Computed values

At the r2SCAN+U level, ZnFeGaO$_4$ (space group Imma) shows a compression modulus of 190 GPa.